At the r²SCAN level, Ba$_{2}$Sr$_{3}$Nb$_{4}$O$_{15}$ (space group P3m1) shows a conduction-band effective mass of 0.90 m0.
At the GGA-PBEsol level, MgZnCd$_{4}$S$_{2}$Se$_{4}$ (space group Cm) shows a conduction-band effective mass of 0.10 m0.
According to r2SCAN+D3(BJ)-ATM+SOC, Sc2In3N5 (space group R3m) has a conduction-band effective mass of 0.18 m0.
At the HISS level, a sheet of La$_{2}$GeI$_{2}$ (space group P$\bar{3}$m1) (1 layer) shows a conduction-band effective mass of 0.27 m0.
At the vdW-DF level, perovskite CsCaH3 (space group Pm-3m) shows a conduction-band effective mass of 0.49 m0.
At the GGA-PBEsol level, Cu$_{3}$Al$_{3}$SiSe$_{8}$ (space group P$\bar{4}$) shows a conduction-band effective mass of 0.16 m0.
At the r2SCAN+rVV10 level, GaVO4 (space group Cmcm) (remark: doubtful) shows a conduction-band effective mass of 3.29 m0.
According to MGGAC, CsKAl$_{2}$Te$_{4}$ (space group C2) has a conduction-band effective mass of 0.72 m0.